DFT results

Co migration by the vacancy mechanism in HfB2 (P6/mmm) (on Hf's site, paired with a vacancy of Hf) was studied in RPBE on r2SCAN geometries (remark: the same calculation in r2SCAN missed its lab check; may not be converged with the cell's size; an upper bound), where its activation energy of diffusion at a fixed vacancy concentration equals 4.47 eV.

Within optB86b-vdW on r2SCAN geometries, Zr diffusing by the vacancy mechanism in cubic RhAl (Pm-3m, #221) (occupying the Al lattice site, associated with a missing Al atom) (remark: the same calculation in r2SCAN missed its lab check) is found to have an activation energy of diffusion at a fixed vacancy concentration of 2.18 eV.

Within RPBE on r2SCAN geometries, Ge diffusing by the vacancy mechanism in tetragonal WSi2 (I4/mmm, #139) (occupying the Si lattice site, associated with a missing Si atom) (remark: the same calculation in r2SCAN missed its lab check; may not be converged with the cell's size) is found to have an activation energy of diffusion at a fixed vacancy concentration of 0.54 eV.

La diffusing by the vacancy mechanism in orthorhombic IrSi (Pnma, #62) (Si sublattice, paired with V_Si, lattice parameters b < a < c) was studied in DFT (r2SCAN) (remark: this method missed its lab check; may not be converged with the cell's size; an upper bound), where its activation energy of diffusion at a fixed vacancy concentration equals -0.39 eV.

Rh diffusing by the vacancy mechanism in cubic TiC (Fm-3m, #225) (occupying the C lattice site, associated with a missing C atom) was studied in optB86b-vdW on r2SCAN geometries (remark: the same calculation in r2SCAN missed its lab check), where its activation energy of diffusion at a fixed vacancy concentration equals 2.10 eV.

Within optB86b-vdW on r2SCAN geometries, Os diffusing by the vacancy mechanism in cubic Ni3Si (Pm-3m, #221) (occupying the Ni lattice site, associated with a missing Ni atom) (remark: the same calculation in r2SCAN missed its lab check) is found to have an activation energy of diffusion at a fixed vacancy concentration of 1.07 eV.

Co diffusing by the vacancy mechanism in cubic IrAl (Pm-3m, #221) (occupying the Al lattice site, associated with a missing Al atom) was studied in DFT (r2SCAN) (remark: this method missed its lab check; the ideal crystal is unstable in this method), where its activation energy of diffusion at a fixed vacancy concentration equals 2.84 eV.

Within DFT (r2SCAN), Os migration by the vacancy mechanism in ZrC (Fm-3m) (on C's site, paired with a vacancy of C) (remark: this method missed its lab check) is found to have an activation energy of diffusion at a fixed vacancy concentration of 1.66 eV.

Within PBEsol on r2SCAN geometries, Hf diffusing by the vacancy mechanism in hexagonal Ta2AlC (P6_3/mmc, #194) (Hf substituting for Al together with an Al vacancy as the initial state, whose lowest-energy solute-vacancy complex places Hf on an Ta site) (remark: the same calculation in r2SCAN missed its lab check) is found to have an activation energy of diffusion at a fixed vacancy concentration of 1.13 eV.

Within RPBE on r2SCAN geometries, In diffusing by the vacancy mechanism in trigonal Ta2N (P-31m, #162) (occupying the Ta lattice site, associated with a missing Ta atom) (remark: the same calculation in r2SCAN missed its lab check) is found to have an activation energy of diffusion at a fixed vacancy concentration of 3.34 eV.

K diffusing by the vacancy mechanism in hexagonal ZrB2 (P6/mmm, #191) (occupying the Zr lattice site, associated with a missing Zr atom) was studied in PBEsol on r2SCAN geometries (remark: the same calculation in r2SCAN missed its lab check; may not be converged with the cell's size), where its activation energy of diffusion at a fixed vacancy concentration equals 5.38 eV.

Co diffusing by the vacancy mechanism in cubic OsAl (Pm-3m, #221) (occupying the Os lattice site, associated with a missing Os atom) was studied in RPBE on r2SCAN geometries (remark: the same calculation in r2SCAN missed its lab check; an upper bound), where its activation energy of diffusion at a fixed vacancy concentration equals 2.68 eV.

Vanadium diffusing by the vacancy mechanism in hexagonal TaN (P-62m, #189) (occupying the Ta lattice site, associated with a missing Ta atom) was studied in PBEsol on r2SCAN geometries (remark: the same calculation in r2SCAN missed its lab check; may not be converged with the cell's size), where its activation energy of diffusion at a fixed vacancy concentration equals 4.05 eV.

K migration by the vacancy mechanism in RuSi (Pm-3m) (on Ru's site, paired with a vacancy of Ru) was studied in RPBE on r2SCAN geometries (remark: the same calculation in r2SCAN missed its lab check; may not be converged with the cell's size; an upper bound), where its activation energy of diffusion at a fixed vacancy concentration equals 2.57 eV.

Vanadium diffusing by the vacancy mechanism in orthorhombic TiSi (Pnma, #62) (on the Ti site, paired with a V_Ti, axes b < c < a) was studied in DFT (r2SCAN) (remark: this method missed its lab check), where its activation energy of diffusion at a fixed vacancy concentration equals 3.16 eV.

Within optB86b-vdW on r2SCAN geometries, In migration by the vacancy mechanism in TaB2 (P6/mmm) (on Ta's site, paired with a vacancy of Ta) (remark: the same calculation in r2SCAN missed its lab check) is found to have an activation energy of diffusion at a fixed vacancy concentration of 5.37 eV.